Compound	Symmetry	Theory	Remark	Result
omega-Ta	-	EAM (force field)	-	single-crystal elastic constant C11 260.9 GPa; single-crystal elastic constant C12 162.9 GPa; single-crystal elastic constant C13 82.38 GPa; single-crystal elastic constant C33 373.6 GPa; single-crystal elastic constant C44 -20.34 GPa
Hg3IO4P	#198	SevenNet-0+D3(BJ) (machine-learned potential)	-	single-crystal elastic constant C11 41.54 GPa; single-crystal elastic constant C12 48.99 GPa; single-crystal elastic constant C44 5.14 GPa
Al2B4N5P	#156	MACE-MPA-0 (machine-learned potential)	-	single-crystal elastic constant C11 447.4 GPa; single-crystal elastic constant C12 165.7 GPa; single-crystal elastic constant C13 70.05 GPa; single-crystal elastic constant C33 417.3 GPa; single-crystal elastic constant C44 -2.22 GPa
CGeMg4	#123	GGA-PBEsol	doubtful: the cell is unstable against strain in DFT	single-crystal elastic constant C11 127.5 GPa; single-crystal elastic constant C12 45.86 GPa; single-crystal elastic constant C13 23.69 GPa; single-crystal elastic constant C33 168.3 GPa; single-crystal elastic constant C44 -5.09 GPa